According to r²SCAN with half a core hole, an O atom (neighbours Ga at 1.77 Å (which has 4 O), Ga at 1.78 Å (4 O); 1.89 Å from the defect) at an O vacancy (charge +2; the missing O was bonded to 3 Ga; nearest metals Ga at 2.4 Å, Ga at 2.7 Å, Ga at 2.8 Å, Ga at 3.0 Å and Ga at 3.0 Å) in Ga2O3 with an amorphous structure (1 eV broadening, energy scale calibrated to ZnO's measured peak) (remark: such values missed their lab check; a learned potential made the glass) has an O K-edge XANES peak energy (peak 5 of 5) of 545.4 eV.
According to PBEsol ΔSCF on r²SCAN geometries, N on P's site next to Te on P's site in zinc-blende GaP [F-43m] (charge +1, atom: Ga with 1 N at 2.01 Å, 2 P at 2.38 Å and 1 Te at 2.67 Å, 2.0 Å from the defect) (remark: such values missed their lab check, which had only other elements; one k-point can split like atoms by about 0.3 eV) has a Ga 2p binding energy shift with respect to the pristine bulk of 0.70 eV.
According to PBEsol on HSE06 geometries, interstitial H (charge +1; 0.7 Å into the amorphous Al2O3 from the interface at the Ga face (0001) of Al0.25Ga0.75N; nearest its centre are H at 0.0 Å, H at 0.8 Å and O at 2.2 Å) in a stack of Al2O3 on Al0.25Ga0.75N(0001) (remark: atoms' shifts narrowly missed their lab check; one small model of the interface; the glass has partly ordered; a bond of the stack has broken) has a defect-induced initial-state N 1s CLS of a single atom at 3.3 Å from the centre of the defect of 0.35 eV, a defect-induced initial-state O 1s CLS of a single atom at 3.5 Å from the centre of the defect of 0.23 eV and a defect-induced initial-state Al 2p CLS of a single atom at 3.5 Å from the centre of the defect of 0.26 eV.
According to optB86b-vdW on r²SCAN geometries, nitrogen-site rhodium in AlTi2N [#194] (remark: not checked against measurements) has a dissolution energy of Rh with bulk Rh and N2 as reference states of 7.38 eV.